Relaxed structures from a DFT study of these cases:
- an O vacancy with added S near the interface of amorphous HfO2 on amorphous SiO2
- an O vacancy near the interface of amorphous HfO2 on amorphous SiO2

They can include metastable forms and reference structures, such as a clean host or a free molecule. Learned potentials proposed many of the starting structures, and made any amorphous part.

A periodic cell (Hf40O149SSi35, charge +4), relaxed in r2SCAN:
225
Lattice="11 0 0 0 11 0 0 0 24.3671" pbc="T T T"
O 6.902 3.641 0.042
Hf 7.98 7.325 0.024
Si 7.861 2.317 0.066
Hf 3.264 10.805 0.077
O 1.207 3.179 0.558
O 0.812 8.624 0.718
O 6.889 1.213 0.848
O 9.217 2.749 0.912
Hf 10.479 4.538 0.913
Hf 4.287 7.517 0.88
O 1.611 0.221 1.158
O 8.683 5.705 1.238
O 6.197 7.975 1.239
Hf 10.724 10.463 1.321
O 8.958 8.643 1.39
Hf 7.169 9.999 1.429
O 3.843 0.856 1.832
O 8.883 0.136 1.913
O 3.233 9.124 1.987
Hf 2.055 2.002 2.119
O 0.567 5.875 2.11
Hf 5.59 1.902 2.462
O 4.119 3.332 2.534
O 3.365 6.581 2.491
O 0.084 1.33 2.604
O 7.309 2.954 2.849
O 5.698 10.655 2.821
Hf 7.815 4.931 2.94
Hf 1.617 7.892 2.873
Hf 9.206 1.873 2.982
O 0.138 9.302 3.004
O 9.748 4.068 3.057
Hf 9.312 8.313 3.38
O 7.555 9.224 3.375
Hf 3.68 10.394 3.497
O 1.427 3.35 3.639
O 5.928 5.473 3.566
Hf 3.962 5.016 3.69
O 2.531 0.981 3.994
Hf 0.339 5.081 3.973
O 8.333 6.625 4.016
O 0.057 7.186 4.28
O 8.242 0.624 4.361
O 5.526 1.454 4.443
O 2.777 8.659 4.494
O 2.152 5.618 4.781
Hf 6.625 10.269 4.778
O 10.169 2.306 5.022
Hf 1.251 2 5.232
O 7.665 4.425 5.202
O 3.701 3.597 5.348
O 9.456 9.046 5.344
O 4.585 10.229 5.335
O 6.103 8.217 5.402
Hf 6.679 6.246 5.522
O 4.487 6.199 5.569
O 0.433 0.167 5.686
O 10.34 5.234 5.731
Hf 9.377 0.213 5.987
Hf 4.54 1.885 6.063
Hf 4.226 8.274 6.104
Hf 9.114 3.636 6.211
Hf 10.199 7.347 6.169
Hf 2.808 5.127 6.64
O 7.444 10.585 6.618
O 2.594 1.159 6.743
O 8.299 6.857 6.793
O 1.23 3.366 6.857
O 6.168 2.712 7.009
O 8.693 1.814 7.071
O 0.715 8.325 7.108
Hf 1.085 10.361 7.399
O 5.035 0.595 7.628
O 6.18 5.668 7.612
O 3.408 6.911 7.716
O 1.183 5.798 7.812
O 10.088 10.425 7.833
O 3.702 3.751 7.935
O 5.012 8.792 8.006
Hf 7.073 0.953 8.09
O 9.234 4.391 8.072
O 2.696 9.544 8.403
Hf 2.168 2.34 8.452
Hf 5.67 3.868 8.574
Hf 7.914 6.19 8.71
Hf 1.698 7.572 8.838
O 0.958 0.762 8.9
Hf 10.912 4.832 9.083
O 9.829 6.759 9.063
Hf 4.382 10.546 9.14
Hf 4.829 7.324 9.37
O 8.643 1.096 9.55
O 6.412 10.494 9.495
O 3.671 1.668 9.611
O 6.353 2.275 9.619
O 7.305 4.571 9.764
O 6.839 7.534 9.761
O 0.498 8.997 9.85
O 1.264 3.448 9.901
O 4.777 5.255 9.938
Hf 10.259 10.886 9.872
O 0.776 6.214 10.351
O 3.037 7.158 10.396
Hf 8.172 2.845 10.505
O 9.906 3.91 10.72
O 9.09 9.34 10.703
Hf 10.31 7.658 10.878
O 4.884 8.797 10.943
Hf 7.112 9.384 10.987
O 3.943 10.979 11.297
O 10.584 1.147 11.36
S 4.929 4.679 11.454
Hf 3.986 2.062 11.58
Hf 0.344 2.883 11.737
O 8.77 6.63 11.659
O 3.389 4.234 11.759
Hf 2.114 6.055 12.03
O 7.195 10.944 12.144
Si 4.088 9.622 12.175
O 7.801 2.507 12.347
O 2.179 1.888 12.417
O 0.544 7.348 12.545
O 2.67 9.201 12.817
O 5.388 1.758 12.868
O 0.878 4.602 12.905
O 7.08 8.159 12.86
Si 6.948 1.292 13.019
Si 8.238 6.986 13.129
O 5.139 9.733 13.393
O 3.31 6.545 13.466
O 0.282 2.521 13.874
O 9.424 7.747 13.938
O 1.216 0.002 14.022
Si 1.587 1.551 13.96
O 7.583 5.809 13.975
Si 10.993 7.378 14.129
Si 6.181 8.762 14.162
Si 1.959 9.591 14.27
O 7.41 1.064 14.538
O 9.472 4.148 14.458
Si 0.106 4.326 14.523
O 4.863 4.829 14.747
Si 4.271 6.348 14.749
O 5.446 7.478 14.744
O 0.261 5.982 14.812
O 0.823 8.577 14.768
O 2.743 1.945 14.966
O 7.23 9.519 15.096
Si 8.231 4.899 15.18
O 3.093 9.641 15.389
Si 7.782 10.968 15.661
O 7.071 3.945 15.779
O 0.635 3.88 15.994
Si 5.471 3.986 16.033
O 9.352 0.014 16.06
O 3.474 6.547 16.132
O 4.928 2.47 16.156
O 8.749 5.887 16.349
Si 3.428 1.961 16.456
O 0.443 1.38 16.888
Si 3.461 9.954 16.937
O 7.03 0.257 17.047
O 5.022 9.675 17.119
O 3.295 0.534 17.162
Si 0.956 2.91 17.244
Si 10.073 0.64 17.39
O 2.566 2.954 17.385
O 4.916 4.723 17.374
Si 4.209 6.178 17.541
O 5.454 7.166 17.762
Si 8.968 5.827 17.953
O 2.622 9.048 17.957
Si 6.219 10.263 18.012
O 9.196 1.787 18.137
O 8.878 4.305 18.435
O 10.33 6.595 18.365
O 7.076 8.994 18.534
O 10.302 10.507 18.526
O 0.27 3.319 18.649
O 3.127 6.482 18.695
O 7.802 6.525 18.775
Si 6.564 7.496 18.87
Si 9.701 3.065 19.001
Si 2.634 7.972 19.171
O 5.805 0.098 19.328
O 1.16 7.881 19.749
Si 10.669 7.304 19.779
Si 9.762 10.175 20.027
O 9.72 8.565 20.162
O 5.948 7.261 20.345
O 8.293 10.777 20.33
O 3.632 8.489 20.355
Si 6.823 0.412 20.542
O 9.451 2.856 20.594
O 6.957 2.008 20.7
O 10.529 6.188 20.961
O 10.777 10.844 21.12
Si 4.645 7.574 21.233
Si 8.121 2.78 21.508
O 3.81 6.271 21.709
O 7.614 4.254 21.936
O 6.155 10.81 21.893
Si 10.635 6.517 22.532
O 5.256 8.384 22.519
Si 0.298 0.258 22.575
O 0.85 1.802 22.603
O 2.45 4.093 22.744
O 5.049 4.184 22.666
O 0.984 7.449 22.698
Si 3.735 5.112 22.846
O 8.332 1.959 22.924
Si 6.05 9.698 23.02
O 1.591 10.2 22.97
Si 6.543 4.586 23.106
O 9.376 7.348 23.064
Si 1.906 2.73 23.432
O 10.724 5.199 23.494
O 6.661 6.113 23.559
Si 1.52 8.624 23.623
O 3.107 1.705 23.832
O 7.455 9.329 23.755
O 10.312 10.934 23.795
O 3.119 8.621 23.918
O 3.805 5.883 24.273
O 5.238 10.265 24.342

A periodic cell (Hf40O149SSi35, charge +6), relaxed in HSE06:
225
Lattice="11 0 0 0 11 0 0 0 24.3671" pbc="T T T"
Si 7.867 2.353 0.088
O 6.997 3.78 0.217
O 0.458 8.803 0.253
O 1.238 3.185 0.498
Hf 10.608 4.576 0.797
O 6.905 1.269 0.868
O 9.224 2.78 0.915
Hf 4.19 7.588 0.92
O 8.84 5.743 0.997
O 1.711 0.182 1.098
O 6.076 8.078 1.216
Hf 10.791 10.435 1.202
O 8.897 8.569 1.306
Hf 7.169 9.943 1.391
O 3.9 0.816 1.782
O 8.925 0.06 1.859
Hf 2.074 1.971 2.075
O 0.578 5.738 2.146
O 3.15 8.945 2.297
Hf 7.797 4.81 2.443
O 0.115 1.308 2.549
Hf 5.615 1.866 2.519
O 4.062 3.237 2.52
O 3.38 6.492 2.544
O 0.215 9.031 2.843
O 5.793 10.71 2.842
Hf 9.225 1.797 2.921
O 7.333 2.89 2.915
O 9.654 4.045 2.997
Hf 9.385 8.17 3.247
Hf 1.766 7.668 3.345
O 7.585 9.074 3.287
O 5.966 5.263 3.401
Hf 3.738 10.442 3.41
O 1.428 3.291 3.663
Hf 3.962 4.913 3.655
O 8.27 6.379 3.787
O 2.463 0.896 3.913
Hf 0.234 4.933 3.962
O 8.229 0.518 4.303
O 10.924 7.032 4.319
O 5.373 1.486 4.526
O 2.102 5.647 4.708
Hf 6.681 10.037 4.727
O 2.638 8.427 4.926
O 10.145 2.228 5.011
O 4.66 9.944 5.117
Hf 1.267 1.915 5.206
Hf 6.743 6.11 5.18
O 9.402 8.917 5.255
O 3.714 3.641 5.375
O 6.226 8.069 5.428
O 4.569 6.098 5.499
O 0.445 0.09 5.745
O 10.247 5.128 5.746
O 7.373 4.281 5.756
Hf 9.37 0.163 5.885
Hf 4.307 8.123 6.103
Hf 4.597 2.015 6.208
Hf 10.059 7.234 6.173
Hf 9.065 3.549 6.299
Hf 2.772 5.095 6.595
O 7.515 10.413 6.569
O 2.734 1.245 6.67
O 1.256 3.306 6.807
O 8.187 6.639 6.811
O 8.6 1.694 6.994
O 0.511 8.191 7.162
O 5.12 0.336 7.367
Hf 0.927 10.174 7.433
O 6.083 2.542 7.65
O 3.411 6.825 7.683
O 1.195 5.738 7.843
O 9.939 10.442 7.859
Hf 7.087 0.7 7.992
O 3.631 3.778 8.015
O 5.063 8.684 8.018
O 9.367 4.206 8.192
O 5.848 5.68 8.155
O 2.667 9.423 8.154
Hf 2.126 2.299 8.42
Hf 7.891 5.973 8.687
O 0.937 0.701 8.839
Hf 1.746 7.529 8.785
Hf 5.466 3.898 8.941
Hf 4.32 10.418 8.88
O 9.752 6.664 9.099
Hf 10.975 4.855 9.188
Hf 4.967 7.202 9.346
O 8.426 1.089 9.528
O 3.705 1.396 9.452
O 7.015 7.52 9.645
O 6.262 10.533 9.588
O 7.338 4.131 9.688
O 0.485 9.048 9.719
Hf 10.187 10.99 9.808
O 1.237 3.392 9.872
O 0.836 6.348 10.383
O 3.095 7.338 10.353
Hf 8.598 2.793 10.623
O 5.168 5.5 10.668
O 9.126 9.439 10.67
Hf 10.253 7.717 10.781
O 4.776 3.267 10.879
O 10.012 4.206 10.965
Hf 7.133 9.292 10.992
O 10.351 1.608 11.054
O 5.134 8.469 11.087
O 3.716 10.477 11.112
Hf 3.946 1.439 11.52
O 3.052 4.756 11.486
S 4.532 4.602 11.726
O 8.734 6.813 11.712
Hf 0.481 3.116 11.926
Hf 2.135 6.559 12.116
Si 4.117 9.245 12.1
O 7.614 2.452 12.21
O 7.261 10.827 12.173
O 2.338 2.145 12.357
O 0.332 7.479 12.582
O 5.321 1.405 12.834
O 2.694 8.704 12.768
O 7.024 8.18 12.92
Si 6.934 1.192 12.978
O 0.869 4.726 13.199
Si 8.179 7.03 13.195
O 5.001 9.645 13.385
O 3.474 6.396 13.511
O 1.974 10.984 13.603
O 0.274 2.108 13.652
Si 1.746 1.553 13.862
O 7.585 5.763 13.952
O 9.268 7.827 14.096
Si 10.85 7.662 14.178
Si 6.127 8.789 14.208
Si 2.103 9.501 14.181
O 7.454 1.134 14.485
O 9.594 4.352 14.603
O 0.652 8.977 14.599
Si 0.158 4.79 14.73
Si 4.372 6.285 14.848
O 5.488 7.477 14.839
O 4.991 4.794 14.867
O 2.728 2.108 14.955
O 0.32 6.392 15.013
O 7.157 9.63 15.074
Si 8.217 4.952 15.239
O 3.112 9.348 15.38
Si 7.775 0.05 15.637
O 7.152 3.903 15.85
O 9.339 0.07 16.042
O 0.758 4.013 15.985
O 4.933 2.454 16.236
Si 5.551 3.946 16.154
O 3.527 6.458 16.199
Si 3.41 1.968 16.441
O 8.607 6.025 16.376
O 0.386 1.495 16.821
O 3.189 0.463 16.93
Si 3.485 9.892 16.877
O 7.022 0.366 17.011
O 5.058 9.742 17.038
Si 0.957 2.978 17.238
Si 10.049 0.726 17.365
O 2.559 2.909 17.43
O 5.018 4.713 17.486
Si 4.25 6.142 17.628
O 5.43 7.204 17.861
Si 8.912 5.921 17.965
O 2.716 9.022 17.955
Si 6.238 10.331 17.951
O 9.173 1.859 18.13
O 10.285 6.697 18.295
O 8.87 4.382 18.382
O 7.114 9.06 18.427
O 10.302 10.594 18.492
O 0.241 3.394 18.623
O 3.131 6.451 18.745
O 7.786 6.581 18.866
Si 6.588 7.605 18.893
Si 9.67 3.144 18.982
Si 2.655 7.96 19.171
O 5.796 0.132 19.275
O 1.15 7.963 19.639
Si 10.673 7.382 19.705
Si 9.756 10.251 19.987
O 9.741 8.642 20.133
O 8.274 10.828 20.283
O 6.034 7.526 20.404
O 3.594 8.474 20.395
Si 6.803 0.445 20.497
O 9.372 2.96 20.574
O 6.907 2.04 20.698
O 10.619 6.225 20.854
O 10.738 10.956 21.082
Si 4.675 7.629 21.245
Si 8.052 2.84 21.497
O 3.998 6.227 21.658
O 6.123 10.8 21.822
O 7.545 4.293 21.993
O 0.934 1.942 22.449
Si 10.818 6.571 22.41
Si 0.345 0.415 22.483
O 1.163 7.523 22.5
O 5.149 8.437 22.587
O 2.473 4.202 22.688
O 1.666 10.353 22.785
O 8.249 2.038 22.928
O 5.049 4.175 22.892
Si 3.771 5.173 22.86
O 9.511 7.367 22.906
Si 6.022 9.734 22.985
Si 6.545 4.644 23.208
Si 1.939 2.838 23.349
O 10.933 5.292 23.418
Si 1.497 8.777 23.434
O 6.665 6.176 23.605
O 7.443 9.348 23.681
O 10.421 0.222 23.773
O 3.154 1.848 23.776
O 3.014 8.801 24.058
O 3.734 6.009 24.245
Hf 8.109 7.4 24.175
O 5.256 10.375 24.291
Hf 3.305 10.956 24.262

A periodic cell (Hf40O149SSi35, charge +6), relaxed in HSE06:
225
Lattice="11 0 0 0 11 0 0 0 24.3671" pbc="T T T"
Si 7.981 2.219 0.113
Hf 3.182 10.601 0.157
O 7.055 3.616 0.263
O 0.619 8.497 0.275
O 1.169 3.155 0.58
Hf 4.295 7.429 0.834
O 6.995 1.1 0.858
O 9.334 2.636 0.938
Hf 10.599 4.593 0.882
O 8.796 5.708 1.014
Hf 10.74 10.063 1.135
O 6.202 7.982 1.202
O 8.973 8.518 1.33
O 1.53 0.041 1.379
Hf 7.266 9.893 1.42
O 9.088 0.034 1.895
O 3.843 0.684 1.894
O 3.302 8.989 1.888
Hf 2.142 1.959 2.047
O 0.588 5.724 2.279
Hf 5.663 1.728 2.442
Hf 7.722 4.741 2.443
O 4.141 3.112 2.488
O 3.412 6.433 2.514
O 5.731 10.518 2.768
O 7.387 2.79 2.865
O 9.659 4.092 2.897
O 0.213 8.799 2.856
Hf 9.331 1.781 2.972
O 0.323 1.462 3.077
Hf 1.658 7.373 3.257
O 7.694 9.142 3.348
O 5.904 5.176 3.403
Hf 9.354 8.024 3.352
Hf 3.65 10.223 3.389
O 1.698 3.434 3.639
Hf 3.884 4.771 3.664
O 8.189 6.329 3.753
O 2.788 0.97 4.181
Hf 0.135 4.773 4.158
O 8.416 0.502 4.34
O 5.732 1.334 4.434
O 10.898 6.894 4.456
O 2.828 8.529 4.531
O 2.085 5.681 4.715
Hf 6.632 10.172 4.678
O 10.258 2.8 4.974
Hf 1.138 1.93 5.087
Hf 6.683 6.1 5.181
O 6.086 8.138 5.238
O 4.572 10.194 5.245
O 9.406 8.752 5.343
O 3.821 3.472 5.434
O 4.524 6.065 5.496
O 0.32 0.146 5.675
Hf 4.244 1.491 5.702
O 7.342 4.313 5.704
O 10.184 5.126 5.979
Hf 4.266 8.181 6.017
Hf 9.345 10.762 5.954
Hf 8.942 3.515 6.443
Hf 10.143 7.148 6.407
Hf 2.799 5.116 6.605
O 7.386 10.363 6.553
O 1.405 3.398 6.712
O 2.445 1.04 6.798
O 8.743 1.554 6.819
O 8.132 6.691 6.809
O 0.646 8.406 7.108
O 5.077 0.726 7.399
Hf 1.045 10.438 7.468
O 3.365 6.992 7.589
O 1.14 5.881 7.755
Hf 7.145 0.825 7.935
O 6.626 2.748 7.896
O 5.001 8.884 7.894
O 10.007 10.449 7.904
O 3.598 4.001 8.135
O 5.819 5.876 8.102
Hf 2.163 2.428 8.407
O 9.365 4.009 8.38
O 2.667 9.597 8.37
Hf 5.528 4.008 8.792
Hf 7.812 6.234 8.773
Hf 1.693 7.678 8.775
O 0.896 0.869 8.925
O 9.775 6.809 8.905
Hf 4.338 10.645 8.95
Hf 10.983 4.923 9.159
Hf 4.866 7.401 9.204
O 8.475 1.195 9.454
O 3.745 1.639 9.464
O 6.29 10.69 9.504
O 6.88 7.731 9.63
Hf 10.17 0.103 9.848
O 7.271 4.561 9.806
O 0.471 9.123 9.789
O 1.242 3.501 9.852
O 0.787 6.442 10.329
O 3.097 7.31 10.295
Hf 8.58 3.013 10.432
O 9.073 9.521 10.649
O 4.986 3.581 10.81
Hf 10.228 7.801 10.752
O 10.018 4.353 10.94
O 4.959 8.813 10.883
O 10.289 1.746 11.037
Hf 7.078 9.458 10.972
S 4.602 5.117 11.091
O 3.714 10.863 11.174
Hf 3.996 1.851 11.54
O 3.164 4.885 11.509
O 8.638 6.878 11.57
Hf 0.416 3.184 11.926
Si 4.04 9.53 12.048
O 7.674 2.567 12.069
O 5.407 5.689 12.121
Hf 2.104 6.613 12.112
O 7.215 10.982 12.121
O 2.284 2.248 12.378
O 0.283 7.53 12.531
O 2.667 8.859 12.691
O 5.366 1.649 12.836
O 6.922 8.253 12.815
Si 6.976 1.375 12.918
Si 8.092 7.099 13.071
O 0.821 4.81 13.17
O 4.971 9.789 13.331
O 1.857 0.045 13.615
O 0.214 2.192 13.654
O 3.143 6.547 13.7
Si 1.681 1.614 13.858
O 7.566 5.861 13.907
O 9.196 7.936 13.93
Si 10.767 7.719 14.116
Si 6.05 8.86 14.134
Si 2.05 9.561 14.165
O 7.516 1.221 14.418
O 9.532 4.375 14.556
O 0.605 9.001 14.558
Si 0.086 4.847 14.693
O 5.362 7.562 14.74
O 4.849 4.877 14.848
Si 4.239 6.374 14.865
O 2.669 2.119 14.966
O 0.155 6.45 14.987
O 7.11 9.692 14.981
Si 8.157 5 15.172
O 3.023 9.412 15.404
Si 7.752 0.1 15.561
O 7.061 3.949 15.721
O 0.706 4.072 15.945
O 9.305 0.066 16.016
Si 5.473 3.995 16.081
O 4.872 2.496 16.194
O 3.503 6.548 16.279
Si 3.361 1.995 16.445
O 8.535 6.017 16.366
O 0.334 1.537 16.776
O 6.977 0.399 16.93
Si 3.453 9.918 16.907
O 3.17 0.497 16.979
O 5.034 9.761 17.015
Si 0.899 3.025 17.19
Si 10.022 0.732 17.33
O 2.498 2.949 17.413
O 5.013 4.723 17.463
Si 4.306 6.173 17.637
O 5.531 7.201 17.753
Si 8.871 5.891 17.945
Si 6.231 10.361 17.901
O 9.129 1.839 18.113
O 2.772 9.055 18.064
O 10.292 6.593 18.248
O 8.752 4.358 18.386
O 7.113 9.099 18.405
O 10.323 10.604 18.456
O 0.164 3.437 18.567
O 3.279 6.478 18.835
O 7.836 6.642 18.888
Si 6.607 7.63 18.853
Si 9.609 3.138 18.951
O 5.836 0.159 19.245
Si 2.679 7.944 19.242
O 1.15 7.822 19.602
Si 10.653 7.291 19.66
Si 9.792 10.203 19.941
O 9.762 8.594 20.05
O 5.954 7.495 20.323
O 8.327 10.803 20.28
Si 6.835 0.382 20.491
O 9.372 2.925 20.554
O 3.512 8.397 20.578
O 6.923 1.967 20.779
O 10.484 6.146 20.819
O 10.81 10.837 21.06
Si 4.676 7.515 21.284
Si 8.097 2.767 21.525
O 4.058 6.077 21.715
O 6.15 10.655 21.77
O 7.59 4.211 22.064
Si 10.689 6.474 22.38
O 1.054 7.404 22.366
Si 0.355 0.235 22.5
O 0.921 1.768 22.561
O 5.296 8.256 22.626
O 2.526 3.96 22.749
O 8.355 1.95 22.944
O 5.085 3.986 22.932
Si 3.8 4.982 22.885
O 9.401 7.283 22.916
O 1.673 10.19 22.868
Si 6.018 9.665 22.991
Si 6.565 4.491 23.27
Si 1.541 8.548 23.344
O 10.876 5.247 23.447
Si 1.897 2.672 23.478
O 6.604 6.013 23.735
O 7.446 9.342 23.737
O 10.396 10.921 23.744
O 3.083 8.519 23.858
O 2.953 1.644 24.18
Hf 8.014 7.323 24.226
O 5.153 10.304 24.226
O 3.731 5.8 24.278

A periodic cell (Hf40O149SSi35, charge +5, net moment 1 μB), relaxed in HSE06:
225
Lattice="11 0 0 0 11 0 0 0 24.3671" pbc="T T T"
Si 7.849 2.35 0.035
Hf 3.276 10.797 0.08
O 1.202 3.173 0.542
O 0.845 8.609 0.721
O 6.885 1.256 0.84
O 9.19 2.782 0.91
Hf 10.499 4.535 0.875
Hf 4.295 7.492 0.874
O 1.618 0.204 1.162
O 8.695 5.723 1.225
O 6.195 7.986 1.203
O 8.957 8.659 1.349
Hf 10.722 10.47 1.292
Hf 7.155 10.013 1.389
O 3.836 0.863 1.843
O 8.875 0.136 1.877
O 3.247 9.117 1.958
Hf 2.038 1.988 2.112
O 0.592 5.833 2.085
Hf 5.579 1.899 2.489
O 3.359 6.579 2.488
O 0.058 1.332 2.558
O 4.116 3.329 2.588
Hf 1.597 7.889 2.817
O 5.699 10.696 2.811
Hf 9.186 1.865 2.945
O 7.3 2.964 2.857
Hf 7.841 4.916 2.878
O 0.109 9.305 2.981
O 9.746 4.064 3.06
Hf 9.299 8.328 3.325
O 7.522 9.205 3.315
O 5.954 5.487 3.502
Hf 3.644 10.383 3.473
O 1.43 3.31 3.669
Hf 3.973 5.034 3.7
O 2.447 0.921 3.959
Hf 0.368 5.06 3.952
O 8.311 6.62 4.015
O 0.012 7.166 4.212
O 8.211 0.604 4.319
O 2.743 8.632 4.446
O 5.495 1.469 4.494
Hf 6.594 10.241 4.726
O 2.162 5.606 4.791
O 10.137 2.241 5.029
Hf 1.236 1.938 5.24
O 7.598 4.406 5.29
O 9.391 9.032 5.307
O 4.571 10.162 5.259
O 3.833 3.703 5.435
Hf 6.671 6.276 5.377
O 6.111 8.234 5.392
O 4.541 6.228 5.528
O 10.323 5.221 5.676
O 0.402 0.135 5.838
Hf 9.327 0.245 5.947
Hf 4.189 8.253 6.04
Hf 4.564 1.966 6.124
Hf 10.082 7.291 6.08
Hf 9.111 3.63 6.219
O 7.407 10.588 6.58
O 2.673 1.302 6.686
Hf 2.763 5.083 6.668
O 1.274 3.386 6.768
O 8.203 6.736 6.792
O 8.609 1.815 7.033
O 0.536 8.202 7.117
O 6.119 2.704 7.333
O 5.033 0.512 7.542
Hf 0.842 10.205 7.536
O 3.342 6.912 7.637
O 1.182 5.731 7.923
O 9.834 10.441 7.888
Hf 7.005 0.869 8.026
O 5.91 5.788 7.999
O 4.982 8.751 7.982
O 3.614 3.831 8.146
O 9.354 4.401 8.052
O 2.613 9.49 8.238
Hf 2.085 2.337 8.452
Hf 7.888 6.096 8.693
O 0.772 0.806 8.85
Hf 1.701 7.527 8.793
Hf 5.552 3.852 8.856
Hf 4.278 10.475 9.018
O 9.749 6.763 9.126
Hf 10.872 4.891 9.237
Hf 4.941 7.226 9.258
O 8.362 1.176 9.54
O 3.478 1.378 9.484
O 6.283 10.522 9.543
O 7.421 4.345 9.646
O 6.95 7.574 9.697
O 0.453 9.076 9.696
Hf 10.065 0.077 9.83
O 1.21 3.476 9.909
O 5.793 2.442 10.242
O 3.07 7.17 10.34
O 0.767 6.365 10.439
O 5.097 5.378 10.466
Hf 8.324 2.82 10.732
O 9.068 9.48 10.692
Hf 10.226 7.798 10.795
O 9.886 4.134 10.913
O 5.007 8.581 11.011
Hf 7.067 9.373 10.986
O 10.183 1.588 11.149
O 3.841 10.723 11.237
Hf 4.207 1.802 11.451
O 8.783 6.795 11.749
Hf 0.401 3.033 11.862
S 5.222 4.851 11.919
O 4.06 3.902 11.996
Hf 2.06 6.6 12.104
Si 4.124 9.408 12.122
O 2.285 2.044 12.191
O 7.248 10.901 12.18
O 7.688 2.512 12.502
O 0.361 7.606 12.591
O 2.74 8.73 12.773
O 7.022 8.175 12.908
O 5.341 1.474 12.965
O 0.891 4.759 13.037
Si 6.931 1.202 13.104
Si 8.206 7.062 13.209
O 5.054 9.681 13.404
O 3.359 6.257 13.479
O 1.851 10.944 13.621
Si 1.806 1.543 13.723
O 0.342 2.18 13.671
O 7.601 5.816 13.994
O 9.292 7.867 14.112
Si 10.871 7.669 14.2
Si 6.104 8.733 14.203
Si 2.116 9.499 14.205
O 9.606 4.33 14.468
O 7.428 0.99 14.606
Si 0.182 4.737 14.59
O 5.388 7.417 14.73
O 0.72 8.908 14.72
O 2.829 2.043 14.822
O 4.997 4.74 14.801
Si 4.308 6.203 14.787
O 0.332 6.332 14.921
Si 8.27 4.921 15.201
O 7.124 9.477 15.169
O 3.177 9.358 15.368
Si 7.763 10.895 15.728
O 7.179 3.89 15.799
O 0.762 3.963 15.86
Si 5.575 3.896 16.093
O 9.339 10.926 16.095
O 4.98 2.397 16.181
O 3.494 6.375 16.154
Si 3.441 1.927 16.331
O 8.745 5.923 16.369
O 0.391 1.439 16.753
O 3.189 0.451 16.898
Si 3.446 9.873 16.898
O 7.04 0.206 17.117
Si 0.969 2.934 17.116
O 4.989 9.684 17.208
O 2.574 2.892 17.286
Si 10.085 0.659 17.355
O 5.012 4.645 17.423
Si 4.262 6.084 17.565
O 5.485 7.111 17.734
O 2.587 8.992 17.915
Si 8.973 5.846 17.972
O 9.21 1.806 18.1
Si 6.194 10.257 18.091
O 8.874 4.319 18.422
O 10.347 6.599 18.354
O 0.275 3.37 18.508
O 10.386 10.576 18.52
O 7.006 8.977 18.637
O 3.171 6.434 18.695
O 7.83 6.551 18.806
Si 9.729 3.085 18.948
Si 6.545 7.455 18.892
Si 2.655 7.926 19.139
O 5.811 0.138 19.377
O 1.199 7.827 19.745
Si 10.691 7.313 19.763
Si 9.814 10.21 19.999
O 9.774 8.601 20.111
O 5.907 7.138 20.337
O 3.661 8.482 20.291
O 8.339 10.805 20.29
Si 6.881 0.456 20.542
O 9.514 2.887 20.551
O 7.029 2.049 20.67
O 10.523 6.209 20.947
O 10.824 10.847 21.109
Si 4.634 7.571 21.212
Si 8.188 2.821 21.478
O 3.766 6.317 21.745
O 7.667 4.29 21.903
O 6.238 10.882 21.913
O 5.27 8.45 22.434
Si 10.642 6.532 22.514
Si 0.337 0.256 22.561
O 0.892 1.795 22.588
O 5.078 4.221 22.579
O 2.482 4.083 22.749
O 0.987 7.459 22.694
Si 3.755 5.115 22.835
O 8.371 2.01 22.907
Si 6.566 4.613 23.044
O 9.39 7.364 23.047
Si 6.065 9.732 22.984
O 1.622 10.193 22.979
Si 1.93 2.726 23.429
O 10.731 5.213 23.472
O 6.673 6.135 23.51
Si 1.546 8.614 23.618
O 7.454 9.333 23.732
O 10.34 10.937 23.769
O 3.115 1.705 23.864
O 3.143 8.597 23.908
O 3.854 5.844 24.282
Hf 7.979 7.344 24.349
O 5.253 10.288 24.311
O 6.901 3.675 24.359
